1. intermetallic Mg6AuBi2(10-10) slab (space group P-62m), film thickness 19.8 Å: HSE06 hybrid DFT (remark: doubtful) work function 3.8 eV